We ran r2SCAN ΔSCF on r2SCAN+rVV10 geometries on a surface Ta atom (bonded to H and 5 N; 0.5 Å below the adsorbate-free surface's top heavy atom) beside reacted HI (split into I (on Ta) and H (on Ta)) on bare cubic TaN(100), distorted (coverage 0.65 per nm²) (remark: its lab check passed, but had no case like this; the thin slab distorts; the surface is metastable, as it has a lower form; the slab is probably too thin, so it may be 0.4 eV off; other products may be lower) and found that its Ta 4f7/2 chemical shift referenced to the substrate's own Ta 4f7/2 line is -0.17 eV, its initial-state component of the Ta 4f7/2 binding energy shift with respect to the substrate line is -0.34 eV and its final-state (screening) contribution to the Ta 4f7/2 binding energy shift from the substrate line is 0.17 eV.